r²SCAN predicts that the (11-20) surface of AgCuAl3 (P3m1) (8.4 Å film) has a surface energy of 0.92 J m-2.

GGA-PBEsol gives Cu3Au-type NiPt₃ (remark: doubtful: the average over energy may be far from the value at the Fermi level itself, and can even change the other way) a density of states N(E) averaged over approximately E_F ± 0.4 eV of 1.448 states/eV per atom.